DFT results

InGaZnO₄ (amorphous), Ga atom (bonded to 4 O; 3.01 Å from the defect) at an O vacancy (charge +2; the missing O was bonded to 2 In and 2 Zn; nearest metals Zn at 2.2 Å, In at 2.4 Å, In at 2.4 Å, Ga at 3.0 Å and Zn at 3.5 Å) by HSE06 on r²SCAN geometries (remark: such values missed their lab check; a learned potential made the glass; includes a lasting rearrangement of the glass) => C_Q(⁷¹Ga) -11.9 MHz